{"compound": "wurtzite AlN", "space_group": "P63mc", "system": "O on N's site next to Zn on Al's site, charge +1, spin 1/2, about Cs symmetry, nucleus: N with 4 Al at 1.88 to 1.90 Å, 2.96 Å from the atom with the most spin", "method": "PBEsol on HSE06 geometries", "isotropic part of the nitrogen-14 hyperfine tensor [MHz]": 1.18, "¹⁴N anisotropic hyperfine constant b (A∥ = a + 2b) [MHz]": 2.29, "¹⁴N nuclear quadrupole coupling constant [MHz]": 0.28, "Voronoi spin population of the atom [electrons]": 0.043}